Simulation summary

- monoclinic Cu2CdGeSe3S (Cm, #8): HSE calculated Eg^dir 1.05 eV
- rhombohedral ZrGeO3 (R-3, #148): r²SCAN+rVV10 calculated VBM–CBM gap 2.22 eV
- Li4Rh8SbTe3 (Pm-3m): r²SCAN+rVV10 shear modulus G 56 GPa, Young modulus 150 GPa
- cubic trizirconium tetranitride: r²SCAN ΔHf -1.75 eV atom⁻¹
- garnet-type Ca3In2Ge3O12: r²SCAN shear modulus G 62 GPa, Young modulus 161 GPa
- orthorhombic Ti3B4 (Immm, #71), As in dilute solid solution: r²SCAN dilute heat of solution of As -0.04 eV, enthalpy of dissolution per As atom at saturation 2.44 eV, volume change per As solute atom 9.7 Å^3
- monoclinic NiGa2Se4 (C2, #5): r²SCAN largest local moment 1.38 μB, magnetization 0.00 T, energy by which FM order is favored over the best competing order -8.9 meV per magnetic atom
- hexagonal Y2Ni12P7 (P-6, #174): r²SCAN cell volume per atom 12.2 Å3/atom